First-principles data

Compound, Space group, Method, V/N [Å^3/atom]
cubic AuBiIn, #216, DFT-r2SCAN, 27
orthorhombic Al3GaP2As2, #38, GFN1-xTB (tight binding), 22